Simulation summary

When one HF molecule in Si$_{27}$C$_{18}$O$_{45}$H$_{54}$ model of organosilicate glass (SiCOH) with a methyl-to-silicon ratio of 2:3 (in the limiting constriction of one cell, whose centre lies 1.93 Å from the nearest atom of the undistorted network, shortest contact 2.10 Å for H···H) is calculated with transition-state theory on r²SCAN+rVV10 (remark: not checked against measurements; the glass is a bond-switching model; the gas only turns or shifts at the saddle; uncertain by an order of magnitude or more; a real film may be far more permeable), the log10 of the permeability in mol/(m s Pa) (that cell's, dilute gas, 200 °C) is -11.3 and the log10 of the permeability in mol/(m s Pa) (that cell's, dilute gas, 400 °C) is -11.8.
We ran transition-state theory on r²SCAN+rVV10 on one H2 molecule in amorphous SiBCN (hydrogen content 8 at.%, cell composition Si$_{28}$B$_{24}$N$_{54}$C$_8$H$_{10}$) (at the diffusion bottleneck of one model cell, within a ring of 8 silicon, 3 boron and 11 nitrogen atoms, centred 1.91 Å from the nearest atom of the undistorted glass, with a closest contact of 1.86 Å between H and H) (remark: not checked against measurements; the glass is a bond-switching model; for the intact gas, which may also react with the glass; uncertain by an order of magnitude or more; a real film may be far more permeable) and found that its log10 of the permeability in mol/(m s Pa) (that cell's, dilute gas, 25 °C) is -20.2, its log10 of the permeability in mol/(m s Pa) (that cell's, dilute gas, 200 °C) is -17.7 and its log10 of the permeability in mol/(m s Pa) (that cell's, dilute gas, 400 °C) is -16.3.
We ran transition-state theory on r²SCAN+rVV10 on one Ar atom in hydrogenated amorphous silicon nitride (SiN:H) with 20% H (modelled as Si44N62H26) (at one cell's bottleneck, in a ring of 7 Si and 7 N atoms, centred 1.72 Å from the nearest atom of the undisturbed glass, closest contact Ar to H 2.33 Å) (remark: not checked against measurements; the glass is a bond-switching model; bonds of the glass change; uncertain by an order of magnitude or more; a real film may be far more permeable) and found that its log10 of the permeability in mol/(m s Pa) (that cell's, dilute gas, 25 °C) is -68.6, its log10 of the permeability in mol/(m s Pa) (that cell's, dilute gas, 200 °C) is -48.6 and its log10 of the permeability in mol/(m s Pa) (that cell's, dilute gas, 400 °C) is -38.4.
When one HCl molecule in methylated silica glass (SiCOH) with three Si atoms per methyl group (simulation cell Si$_{30}$C$_{10}$O$_{55}$H$_{30}$) is calculated with transition-state theory on r²SCAN on r²SCAN+rVV10 geometries (remark: not checked against measurements; the glass is a bond-switching model; may hold only below about 10^5 Pa; uncertain by an order of magnitude or more; a real film may be far more permeable; in some cells one of the path's saddles is unconfirmed, so the barrier may be too low, or the top is approximate, as no saddle converged, or what the saddle joins is unconfirmed, or a lower path may be missing), the log10 of the permeability in mol/(m s Pa) (dilute gas, 25 °C, median over 5 cells) is -26.9.
We ran transition-state theory on r²SCAN+rVV10 on one Xe atom in phosphosilicate glass with one P to eight Si (modelled as Si32P4O74) (at one cell's bottleneck, in a ring of 8 Si and 8 O atoms, centred 1.81 Å from the nearest atom of the undisturbed glass, closest contact Xe to O 2.74 Å) (remark: not checked against measurements; the glass is a bond-switching model; uncertain by an order of magnitude or more; a real film may be far more permeable) and found that its log10 of the permeability in mol/(m s Pa) (that cell's, dilute gas, 25 °C) is -59.5, its log10 of the permeability in mol/(m s Pa) (that cell's, dilute gas, 200 °C) is -42.8, its log10 of the permeability in mol/(m s Pa) (that cell's, dilute gas, 400 °C) is -34.3 and its log10 of the permeability in mol/(m s Pa) (that cell's, dilute gas, 900 °C) is -25.7.
When one Cl2 molecule in amorphous SiOCN (hydrogen content 11 at.%, cell composition Si$_{40}$O$_{40}$N$_{18}$C$_{10}$H$_{14}$) is calculated with transition-state theory on r²SCAN+rVV10 (remark: not checked against measurements; the glass is a bond-switching model; may hold only below about 10^4 Pa; for the intact gas, which may also react with the glass; may be too low, as a cell with no path isn't counted; uncertain by an order of magnitude or more; a real film may be far more permeable), the log10 of the permeability in mol/(m s Pa) (dilute gas, 25 °C, median over 2 cells) is -23.9.
When one CO2 molecule in Si$_4$O$_5$N$_2$ with an amorphous structure (single-cell bottleneck in a ring containing 8 silicon, 4 nitrogen and 4 oxygen atoms, center-to-nearest-atom distance 1.93 Å in the pristine glass, closest approach 2.29 Å between C and O) is calculated with transition-state theory on r²SCAN+rVV10 (remark: not checked against measurements; a learned potential made the glass; for the intact gas, which may also react with the glass; uncertain by an order of magnitude or more; a real film may be far more permeable), the log10 of the permeability in mol/(m s Pa) (that cell's, dilute gas, 25 °C) is -63.5, the log10 of the permeability in mol/(m s Pa) (that cell's, dilute gas, 200 °C) is -46.1, the log10 of the permeability in mol/(m s Pa) (that cell's, dilute gas, 400 °C) is -37.3 and the log10 of the permeability in mol/(m s Pa) (that cell's, dilute gas, 900 °C) is -28.2.
We ran transition-state theory on r²SCAN+rVV10 on one H2O molecule in hydrogenated amorphous carbon (a-C:H) with 36% H (modelled as C96H54) (remark: not checked against measurements; the glass is a bond-switching model; for the intact gas, which may also react with the glass; uncertain by an order of magnitude or more; a real film may be far more permeable) and found that its log10 of the permeability in mol/(m s Pa) (dilute gas, 200 °C, median over 5 cells) is -25.9 and its log10 of the permeability in mol/(m s Pa) (dilute gas, 400 °C, median over 5 cells) is -22.6.
When one He atom in Zr$_2$Al$_2$O$_7$ with an amorphous structure (single-cell bottleneck in a ring containing 3 aluminum, 1 zirconium and 4 oxygen atoms, center-to-nearest-atom distance 1.66 Å in the pristine glass, closest approach 1.97 Å between He and O) is calculated with transition-state theory on r²SCAN+rVV10 (remark: not checked against measurements; a learned potential made the glass; uncertain by an order of magnitude or more; a real film may be far more permeable), the log10 of the permeability in mol/(m s Pa) (that cell's, dilute gas, 25 °C) is -47.7, the log10 of the permeability in mol/(m s Pa) (that cell's, dilute gas, 200 °C) is -35.1 and the log10 of the permeability in mol/(m s Pa) (that cell's, dilute gas, 400 °C) is -28.7.
We ran transition-state theory on r²SCAN+rVV10 on one H2O molecule in hydrogenated amorphous silicon carbide (SiC:H) with 42% H (modelled as Si40C44H60) (at one cell's bottleneck, centred 1.59 Å from the nearest atom of the undisturbed glass, closest contact H to H 1.77 Å) (remark: not checked against measurements; the glass is a bond-switching model; may hold only below about 10^5 Pa; what the saddle joins is unconfirmed; the barrier is only a lower bound for its path; a lower path may be missing; uncertain by an order of magnitude or more; a real film may be far more permeable) and found that its log10 of the permeability in mol/(m s Pa) (that cell's, dilute gas, 25 °C) is -22.8.
We ran transition-state theory on r²SCAN on r²SCAN+rVV10 geometries on one H2O molecule in densified SiO$_2$ glass (remark: not checked against measurements; the glass is a bond-switching model; may hold only below about 10^5 Pa; uncertain by an order of magnitude or more; a real film may be far more permeable; in some cells a lower path may be missing) and found that its log10 of the permeability in mol/(m s Pa) (dilute gas, 25 °C, median over 5 cells) is -32.1.
When one He atom in Si$_3$N$_4$ with an amorphous structure is calculated with transition-state theory on r²SCAN+rVV10 (remark: not checked against measurements; a learned potential made the glass; uncertain by an order of magnitude or more; a real film may be far more permeable), the log10 of the permeability in mol/(m s Pa) (dilute gas, 25 °C, median over 5 cells) is -51.8, the log10 of the permeability in mol/(m s Pa) (dilute gas, 200 °C, median over 5 cells) is -37.7, the log10 of the permeability in mol/(m s Pa) (dilute gas, 400 °C, median over 5 cells) is -30.5 and the log10 of the permeability in mol/(m s Pa) (dilute gas, 900 °C, median over 5 cells) is -23.3.
When one Ar atom in HfO$_2$ with an amorphous structure (at the bottleneck of one simulation cell, within a ring of 5 Hf and 5 O, centered 1.35 Å from the nearest atom of the unperturbed glass, shortest contact Ar···O 2.39 Å) is calculated with transition-state theory on r²SCAN+rVV10 (remark: not checked against measurements; a learned potential made the glass; bonds of the glass change; a lower path may be missing; uncertain by an order of magnitude or more; a real film may be far more permeable), the log10 of the permeability in mol/(m s Pa) (that cell's, dilute gas, 25 °C) is -130.9, the log10 of the permeability in mol/(m s Pa) (that cell's, dilute gas, 200 °C) is -87.9 and the log10 of the permeability in mol/(m s Pa) (that cell's, dilute gas, 400 °C) is -66.1.
We ran transition-state theory on r²SCAN+rVV10 on one N2 molecule in H$_{12}$Si$_{108}$ model of a-Si:H with 10% H (at the bottleneck of one cell, 11-membered Si ring, centered 1.28 Å from the nearest atom of the unperturbed glass, shortest contact N–H 2.22 Å) (remark: not checked against measurements; a learned potential made the glass; for the intact gas, which may also react with the glass; the gas is partly an ion, which semilocal DFT favours; uncertain by an order of magnitude or more; a real film may be far more permeable) and found that its log10 of the permeability in mol/(m s Pa) (that cell's, dilute gas, 25 °C) is -59.5, its log10 of the permeability in mol/(m s Pa) (that cell's, dilute gas, 200 °C) is -43.2 and its log10 of the permeability in mol/(m s Pa) (that cell's, dilute gas, 400 °C) is -35.0.
We ran transition-state theory on rev-vdW-DF2 on r²SCAN+rVV10 geometries on one HCl molecule in hydrogen-free silicon oxycarbide glass with 9 atomic percent carbon (simulated as Si$_{42}$C$_{10}$O$_{64}$) (remark: not checked against measurements; the glass is a bond-switching model; for the intact gas, which may also react with the glass; uncertain by an order of magnitude or more; a real film may be far more permeable; in some cells the top is approximate, as no saddle converged) and found that its log10 of the permeability in mol/(m s Pa) (dilute gas, 200 °C, median over 5 cells) is -24.0, its log10 of the permeability in mol/(m s Pa) (dilute gas, 400 °C, median over 5 cells) is -21.5 and its log10 of the permeability in mol/(m s Pa) (dilute gas, 900 °C, median over 5 cells) is -18.9.
We ran transition-state theory on rev-vdW-DF2 on r²SCAN+rVV10 geometries on one H2 molecule in Ga$_2$O$_3$ with an amorphous structure (remark: not checked against measurements; a learned potential made the glass; for the intact gas, which may also react with the glass; uncertain by an order of magnitude or more; a real film may be far more permeable) and found that its log10 of the permeability in mol/(m s Pa) (dilute gas, 25 °C, median over 5 cells) is -46.6, its log10 of the permeability in mol/(m s Pa) (dilute gas, 200 °C, median over 5 cells) is -34.4 and its log10 of the permeability in mol/(m s Pa) (dilute gas, 400 °C, median over 5 cells) is -28.2.
When one NH3 molecule in sp²-bonded amorphous BN is calculated with transition-state theory on r²SCAN+rVV10 (remark: not checked against measurements; the glass is a bond-switching model; may hold only below about 10^-11 Pa; for the intact gas, which may also react with the glass; uncertain by an order of magnitude or more; a real film may be far more permeable; in some cells a lower path may be missing, or the barrier is only a lower bound for its path, or one of the path's saddles is unconfirmed, so the barrier may be too low), the log10 of the permeability in mol/(m s Pa) (dilute gas, 25 °C, median over 5 cells) is -58.4.
When one He atom in amorphous Al2O3 is calculated with transition-state theory on r²SCAN+rVV10 (remark: not checked against measurements; a learned potential made the glass; uncertain by an order of magnitude or more; a real film may be far more permeable), the log10 of the permeability in mol/(m s Pa) (dilute gas, 25 °C, median over 5 cells) is -40.6, the log10 of the permeability in mol/(m s Pa) (dilute gas, 200 °C, median over 5 cells) is -30.6 and the log10 of the permeability in mol/(m s Pa) (dilute gas, 400 °C, median over 5 cells) is -25.6.
When one H2O molecule in hydrogenated amorphous silicon carbonitride (SiCN:H) with 39% H (modelled as Si36N22C28H54) is calculated with transition-state theory on r²SCAN on r²SCAN+rVV10 geometries (remark: not checked against measurements; the glass is a bond-switching model; may hold only below about 10^3 Pa; for the intact gas, which may also react with the glass; uncertain by an order of magnitude or more; a real film may be far more permeable), the log10 of the permeability in mol/(m s Pa) (dilute gas, 25 °C, median over 5 cells) is -19.1.
When one HCl molecule in amorphous SiO$_2$ containing one OH for every six silicon atoms (simulated as Si$_{36}$O$_{75}$H$_6$) (at the bottleneck of one simulation cell, within a ring of 10 Si and 10 O, centered 0.68 Å from the nearest atom of the unperturbed glass, shortest contact H···O 1.56 Å) is calculated with transition-state theory on r²SCAN+rVV10 (remark: not checked against measurements; the glass is a bond-switching model; may hold only below about 10^5 Pa; the top is approximate, as no saddle converged; uncertain by an order of magnitude or more; a real film may be far more permeable), the log10 of the permeability in mol/(m s Pa) (that cell's, dilute gas, 25 °C) is -44.2.
We ran transition-state theory on r²SCAN+rVV10 on one Cl2 molecule in fluorosilicate glass (SiOF) with 7% F (modelled as Si36F8O68) (at one cell's bottleneck, in a ring of 8 Si and 8 O atoms, centred 2.44 Å from the nearest atom of the undisturbed glass, closest contact Cl to O 2.84 Å) (remark: not checked against measurements; the glass is a bond-switching model; may hold only below about 10^4 Pa; uncertain by an order of magnitude or more; a real film may be far more permeable) and found that its log10 of the permeability in mol/(m s Pa) (that cell's, dilute gas, 25 °C) is -30.9.
We ran transition-state theory on r²SCAN+rVV10 on one H2O molecule in HfSiO$_4$ with an amorphous structure (one amorphous cell, at the diffusion path's bottleneck, nearest atom 1.93 Å from its center in the gas-free matrix, minimum penetrant–matrix distance H–O 1.71 Å) (remark: not checked against measurements; a learned potential made the glass; for the intact gas, which may also react with the glass; the gas only turns or shifts at the saddle; the barrier is only a lower bound for its path; uncertain by an order of magnitude or more; a real film may be far more permeable) and found that its log10 of the permeability in mol/(m s Pa) (that cell's, dilute gas, 200 °C) is -23.9, its log10 of the permeability in mol/(m s Pa) (that cell's, dilute gas, 400 °C) is -21.6 and its log10 of the permeability in mol/(m s Pa) (that cell's, dilute gas, 900 °C) is -19.1.
We ran transition-state theory on r²SCAN+rVV10 on one NH3 molecule in BPSG with an atomic ratio B:P:Si = 3:2:14 (modeled as Si$_{28}$B$_6$P$_4$O$_{75}$) (at the bottleneck window of one cell, a ring made up of 5 Si, 1 B, 1 P and 7 O, centered 2.14 Å from the nearest atom of the guest-free glass, shortest contact r(H···O) = 2.12 Å) (remark: not checked against measurements; the glass is a bond-switching model; a lower path may be missing; uncertain by an order of magnitude or more; a real film may be far more permeable) and found that its log10 of the permeability in mol/(m s Pa) (that cell's, dilute gas, 200 °C) is -19.8, its log10 of the permeability in mol/(m s Pa) (that cell's, dilute gas, 400 °C) is -18.5 and its log10 of the permeability in mol/(m s Pa) (that cell's, dilute gas, 900 °C) is -17.0.
When one N2 molecule in hydrogenated amorphous silicon carbonitride (a-SiCN:H, 21 at.% H, Si$_{46}$N$_{32}$C$_{26}$H$_{28}$ cell) is calculated with transition-state theory on rev-vdW-DF2 on r²SCAN+rVV10 geometries (remark: not checked against measurements; the glass is a bond-switching model; for the intact gas, which may also react with the glass; may be too low, as a cell with no path isn't counted; uncertain by an order of magnitude or more; a real film may be far more permeable; in some cells the gas only turns or shifts at the saddle, or the gas is partly an ion, which semilocal DFT favours, or the top is approximate, as no saddle converged), the log10 of the permeability in mol/(m s Pa) (dilute gas, 25 °C, median over 4 cells) is -52.7, the log10 of the permeability in mol/(m s Pa) (dilute gas, 200 °C, median over 4 cells) is -38.9 and the log10 of the permeability in mol/(m s Pa) (dilute gas, 400 °C, median over 4 cells) is -31.9.
When one H2O molecule in Si$_2$N$_2$O with an amorphous structure is calculated with transition-state theory on rev-vdW-DF2 on r²SCAN+rVV10 geometries (remark: not checked against measurements; a learned potential made the glass; for the intact gas, which may also react with the glass; uncertain by an order of magnitude or more; a real film may be far more permeable; in some cells the gas reacts beyond the saddle), the log10 of the permeability in mol/(m s Pa) (dilute gas, 200 °C, median over 5 cells) is -46.2, the log10 of the permeability in mol/(m s Pa) (dilute gas, 400 °C, median over 5 cells) is -37.4 and the log10 of the permeability in mol/(m s Pa) (dilute gas, 900 °C, median over 5 cells) is -28.4.